With rev-vdW-DF2//r²SCAN+rVV10, we obtain for the ligand transfer F* + Ga(CH3)3 → CH3* + GaF(CH3)2, which hands CH3 to a top Zr atom (originally bonded to 6 F) on β-ZrF4(100) surface (1.54 nm² cell) (remark: not checked against measurements) a binding energy of the reactant on the surface before reaction (negative if bound) of -0.65 eV, a net reaction energy including product desorption, relative to the separated reactants of 1.03 eV, a final-state energy before desorption, relative to the separated reactants of -0.65 eV and a ΔE_des of the gaseous product of 1.69 eV.